DD-RSH-CAM with spin-orbit coupling gives PbCdGeS4 in I-4 a computed band gap of 2.08 eV.